Computed values

With LAK on r²SCAN geometries, we obtain for a Ga atom (neighbours O at 1.85, 1.91 and 1.92 Å; nearest metal Zn at 2.86 Å; 1.63 Å from the defect) with the most spin in its sphere at an O vacancy (charge +1; the missing O was bonded to 3 Ga; nearest metals Ga at 1.6 Å, Ga at 2.7 Å, Ga at 2.8 Å, Ga at 3.1 Å and Ga at 3.4 Å) in Ga-Zn-O in the amorphous phase (Ga:Zn at. ratio 5:1) (remark: not checked against measurements; a learned potential made the glass; the isotropic part lacks core polarization; this form is never the stable one in HSE06) a Fermi contact term of the ⁶⁹Ga nucleus of 4076 MHz, a smallest-magnitude principal value of the ⁶⁹Ga hyperfine tensor of 3989 MHz, an intermediate-magnitude ⁶⁹Ga A-tensor principal component of 3990 MHz and a principal ⁶⁹Ga hyperfine coupling constant of largest magnitude of 4249 MHz.
With DFT (r2SCAN), we obtain for a Ga atom (neighbours O at 1.83, 1.83, 1.85 and 1.85 Å; nearest metal Ga at 3.04 Å; 4.7 Å from the defect) at an O vacancy holding one H (charge 0; as H on metal; the missing O was bonded to 2 Ga and 1 Zn; nearest metals Ga at 1.6 Å, Ga at 2.0 Å, Zn at 2.2 Å, Ga at 3.3 Å and Ga at 3.5 Å) in Ga-Zn-O in the amorphous phase (Ga:Zn at. ratio 1:1) (remark: not checked against measurements; a learned potential made the glass; it may ionize in a larger cell; this method's Ga and In couplings were 30 to 70% too small in two measured radicals; the isotropic part lacks core polarization; this form is never the stable one in HSE06) a Fermi contact term of the ⁶⁹Ga nucleus of 99.0 MHz, a smallest-magnitude principal value of the ⁶⁹Ga hyperfine tensor of 97.0 MHz, an intermediate-magnitude ⁶⁹Ga A-tensor principal component of 97.0 MHz and a principal ⁶⁹Ga hyperfine coupling constant of largest magnitude of 103 MHz.
With LAK on r²SCAN geometries, we obtain for a Ga atom (neighbours O at 1.82, 1.84, 1.87 and 1.88 Å; nearest metal Ga at 2.91 Å; 4.51 Å from the defect) at an O vacancy (charge +1; the missing O was bonded to 4 Ga; nearest metals Ga at 1.7 Å, Ga at 2.1 Å, Ga at 2.2 Å, Ga at 2.3 Å and Ga at 3.3 Å) in amorphous Ga2O3 (remark: not checked against measurements; a learned potential made the glass; the isotropic part lacks core polarization; this form is never the stable one in HSE06) a Fermi contact term of the ⁶⁹Ga nucleus of 59.0 MHz, a smallest-magnitude principal value of the ⁶⁹Ga hyperfine tensor of 55.5 MHz, an intermediate-magnitude ⁶⁹Ga A-tensor principal component of 55.8 MHz and a principal ⁶⁹Ga hyperfine coupling constant of largest magnitude of 65.7 MHz.
Calculations on a Ga atom (neighbours O at 1.84, 1.87, 1.88 and 1.94 Å; nearest metal Zn at 3.05 Å; 3.89 Å from the defect) at an O vacancy (charge +1; the missing O was bonded to 2 Ga and 1 Zn; nearest metals Ga at 1.8 Å, Ga at 1.8 Å, Zn at 2.1 Å, Zn at 2.9 Å and Zn at 3.6 Å) in InGaZnO₄ (amorphous, low density, 5.24 g/cm³) with LAK on r²SCAN geometries (remark: not checked against measurements; a learned potential made the glass; the structure isn't a minimum in HSE06; the isotropic part lacks core polarization; this form is never the stable one in HSE06) yield a Fermi contact term of the ⁶⁹Ga nucleus of 81.4 MHz, a smallest-magnitude principal value of the ⁶⁹Ga hyperfine tensor of 77.8 MHz, an intermediate-magnitude ⁶⁹Ga A-tensor principal component of 78.1 MHz and a principal ⁶⁹Ga hyperfine coupling constant of largest magnitude of 88.2 MHz.
Calculations on a Ga atom (neighbours O at 1.86, 1.87 and 1.94 Å; H at 2.19 Å; nearest metal Zn at 2.72 Å; 1.88 Å from the defect) with the most spin in its sphere at an O vacancy holding one H (charge 0; as H on metal; the missing O was bonded to 2 In and 1 Ga; nearest metals Zn at 1.7 Å, Ga at 1.9 Å, In at 2.4 Å, In at 2.5 Å and In at 3.8 Å) in amorphous In-Ga-Zn oxide (In:Ga:Zn = 1:2:1) with DFT (r2SCAN) (remark: not checked against measurements; a learned potential made the glass; it may ionize in a larger cell; this method's Ga and In couplings were 30 to 70% too small in two measured radicals; the isotropic part lacks core polarization; this form is never the stable one in HSE06) yield a Fermi contact term of the ⁶⁹Ga nucleus of 2507 MHz, a smallest-magnitude principal value of the ⁶⁹Ga hyperfine tensor of 2453 MHz, an intermediate-magnitude ⁶⁹Ga A-tensor principal component of 2453 MHz and a principal ⁶⁹Ga hyperfine coupling constant of largest magnitude of 2617 MHz.
With LAK on r²SCAN geometries, we obtain for a Ga atom (neighbours O at 1.83, 1.85 and 1.89 Å; H at 2.00 Å; nearest metal Ga at 3.06 Å; 1.64 Å from the defect) at an O vacancy holding one H (charge 0; as H on metal; the missing O was bonded to 3 Ga; nearest metals Ga at 1.6 Å, Ga at 2.1 Å, Ga at 2.1 Å, Zn at 3.4 Å and Ga at 3.5 Å) in Ga-Zn-O in the amorphous phase (Ga:Zn at. ratio 2:1) (remark: not checked against measurements; a learned potential made the glass; the isotropic part lacks core polarization; this form is never the stable one in HSE06) a Fermi contact term of the ⁶⁹Ga nucleus of 1062 MHz, a smallest-magnitude principal value of the ⁶⁹Ga hyperfine tensor of 1016 MHz, an intermediate-magnitude ⁶⁹Ga A-tensor principal component of 1019 MHz and a principal ⁶⁹Ga hyperfine coupling constant of largest magnitude of 1150 MHz.
With LAK on r²SCAN geometries, we obtain for a Ga atom (neighbours O at 1.91, 1.92, 1.94, 1.96 and 1.97 Å; nearest metal Ga at 3.15 Å; 4.36 Å from the defect) at an O vacancy (charge +1; the missing O was bonded to 4 Ga; nearest metals Ga at 1.9 Å, Ga at 2.2 Å, Ga at 2.3 Å, Ga at 2.4 Å and Ga at 3.5 Å) in In-Ga-O in the amorphous phase (In:Ga at. ratio 1:5) (remark: not checked against measurements; a learned potential made the glass; it may ionize in a larger cell; the isotropic part lacks core polarization; this form is never the stable one in HSE06) a Fermi contact term of the ⁶⁹Ga nucleus of 161 MHz, a smallest-magnitude principal value of the ⁶⁹Ga hyperfine tensor of 158 MHz, an intermediate-magnitude ⁶⁹Ga A-tensor principal component of 158 MHz and a principal ⁶⁹Ga hyperfine coupling constant of largest magnitude of 167 MHz.
Calculations on a Ga atom (neighbours O at 1.85, 1.85, 1.85 and 1.87 Å; nearest metal Ga at 2.73 Å; 4.3 Å from the defect) at an O vacancy (charge +1; the missing O was bonded to 1 Ga and 3 Zn; nearest metals Ga at 2.0 Å, Zn at 2.2 Å, Zn at 2.3 Å, Zn at 2.7 Å and Zn at 3.3 Å) in Ga-Zn-O in the amorphous phase (Ga:Zn at. ratio 1:2) with LAK on r²SCAN geometries (remark: not checked against measurements; a learned potential made the glass; the isotropic part lacks core polarization; this form is never the stable one in HSE06) yield a Fermi contact term of the ⁶⁹Ga nucleus of 46.3 MHz, a smallest-magnitude principal value of the ⁶⁹Ga hyperfine tensor of 45.0 MHz, an intermediate-magnitude ⁶⁹Ga A-tensor principal component of 46.8 MHz and a principal ⁶⁹Ga hyperfine coupling constant of largest magnitude of 47.1 MHz.
Calculations on a Ga atom (neighbours O at 1.82, 1.89, 1.89 and 1.91 Å; nearest metal Zn at 2.76 Å; 2.76 Å from the defect) at interstitial H (charge 0; as H on metal; nearest metals Zn at 1.7 Å, Ga at 2.8 Å, Ga at 2.8 Å, Zn at 3.0 Å and Zn at 3.1 Å) in a-InGaZnO (In:Ga:Zn = 1:3:2) with DFT (r2SCAN) (remark: a learned potential made the glass; the structure isn't a minimum in HSE06; this method's Ga and In couplings were 30 to 70% too small in two measured radicals; the isotropic part lacks core polarization; this form is never the stable one in HSE06) yield a Fermi contact term of the ⁶⁹Ga nucleus of -17.9 MHz, a smallest-magnitude principal value of the ⁶⁹Ga hyperfine tensor of -17.5 MHz, an intermediate-magnitude ⁶⁹Ga A-tensor principal component of -17.9 MHz and a principal ⁶⁹Ga hyperfine coupling constant of largest magnitude of -18.3 MHz.
Calculations on a Ga atom (neighbours O at 1.85, 1.88 and 1.90 Å; nearest metal In at 3.06 Å; 2.57 Å from the defect) with the most spin in its sphere at an O vacancy holding one H (charge 0; as H on metal; the missing O was bonded to 2 In, 1 Ga and 1 Zn; nearest metals In at 1.9 Å, Zn at 2.0 Å, Ga at 2.6 Å, In at 2.6 Å and Zn at 3.0 Å) in a-InGaZnO (In:Ga:Zn = 1:3:6) with HSE06 on r²SCAN geometries (remark: not checked against measurements; a learned potential made the glass; this method's Ga and In couplings were 30 to 70% too small in two measured radicals; the isotropic part lacks core polarization; this form is never the stable one in HSE06) yield a Fermi contact term of the ⁶⁹Ga nucleus of 2693 MHz, a smallest-magnitude principal value of the ⁶⁹Ga hyperfine tensor of 2615 MHz, an intermediate-magnitude ⁶⁹Ga A-tensor principal component of 2618 MHz and a principal ⁶⁹Ga hyperfine coupling constant of largest magnitude of 2846 MHz.
Calculations on a Ga atom (neighbours O at 1.90, 1.90, 1.94, 1.95 and 1.95 Å; nearest metal Ga at 2.89 Å; 4.53 Å from the defect) at an O vacancy (charge +1; the missing O was bonded to 1 In, 2 Ga and 1 Zn; nearest metals Ga at 1.7 Å, Zn at 2.0 Å, Ga at 2.3 Å, In at 2.4 Å and Ga at 3.5 Å) in a-InGaZnO (In:Ga:Zn = 1:4:1) with DFT (r2SCAN) (remark: not checked against measurements; a learned potential made the glass; this method's Ga and In couplings were 30 to 70% too small in two measured radicals; the isotropic part lacks core polarization; this form is never the stable one in HSE06) yield a Fermi contact term of the ⁶⁹Ga nucleus of 60.4 MHz, a smallest-magnitude principal value of the ⁶⁹Ga hyperfine tensor of 57.8 MHz, an intermediate-magnitude ⁶⁹Ga A-tensor principal component of 58.2 MHz and a principal ⁶⁹Ga hyperfine coupling constant of largest magnitude of 65.3 MHz.
Calculations on the metal with the most spin at an O vacancy holding one H (charge 0; with one electron trapped on metals) in a-InGaZnO (In:Ga:Zn = 2:3:1) with HSE06 on r²SCAN geometries (remark: not checked against measurements; a learned potential made the glass; this method's Ga and In couplings were 30 to 70% too small in two measured radicals; the isotropic part lacks core polarization; such forms are almost never the stable ones; some sites may ionize in a larger cell) yield an isotropic ⁶⁹Ga hyperfine coupling (highest of 4 sites where that is Ga) of 3450 MHz and a scatter (1σ) of the isotropic ⁶⁹Ga hyperfine coupling (over 4 sites where that is Ga) of 929 MHz.